Computed values

We ran HSE06 on an As dangling bond (backed by two Ga and one As) with added H near the interface of Al2O3 on As-terminated GaAs(001) (1.2 Å into the GaAs from interface 2, the lower As-terminated (001) face of GaAs against Al2O3) (remark: one site in one model; a lower structure may be missing; not checked against measurements) and found that its binding energy (positive if bound) relative to interstitial H 7.3 Å into the GaAs (Fermi level at the VBM of GaAs) is 0.89 eV, its binding energy (positive if bound) relative to interstitial H 7.3 Å into the GaAs (Fermi level at mid-gap of GaAs) is 0.89 eV and its binding energy (positive if bound) relative to interstitial H 7.3 Å into the GaAs (Fermi level at the CBM of GaAs) is 0.06 eV.